TiW3(0001) surface [R-3m, no. 166] / r²SCAN / vacuum work function 3.78 eV
NbOsSb [F-43m], (110) surface / r²SCAN / vacuum work function 4.19 eV
Sc2B2Se(01-18) surface [R-3m, no. 166] / r²SCAN / vacuum work function 4.18 eV
ScMn6Si6 [P6/mmm], (10-11) surface / r²SCAN / vacuum work function 4.66 eV
Tc6GeSi(104) surface [P4/mmm, no. 123] / PBEsol / vacuum work function 4.82 eV
LiY2Au6(114) surface [I4/mmm, no. 139] / r²SCAN / vacuum work function 3.88 eV
Ta3N(11-20) surface [R-3c, no. 167] / r²SCAN / vacuum work function 4.68 eV
HgIn(02-21) surface [R-3m, no. 166] / r2SCAN+rVV10 / vacuum work function 4.08 eV
ScTiN2(001) surface [I41/amd, no. 141] / PBEsol / vacuum work function 2.69 eV
CrRuB4(011) surface [Pmma, no. 51], spin polarization neglected / r²SCAN / vacuum work function 4.48 eV
La2BiTe3(110) surface [P-4m2, no. 115] / r2SCAN+rVV10 / vacuum work function 3.97 eV
ScTiOs2(221) surface [Fm-3m, no. 225] / PBEsol / vacuum work function 4.00 eV